Simulation summary

1. monoclinic ZrO2, oxygen–zirconium divacancy (VO–VZr), charge -3, spin 1/2, on the O site with 3 Zr at a mean 2.09 Å, about C1 symmetry, nucleus: Zr with 6 O at 2.04 to 2.26 Å, with the most spin: r2SCAN on HSE06 geometries (remark: not checked against measurements) e²qQ/h (⁹¹Zr) -50.3 MHz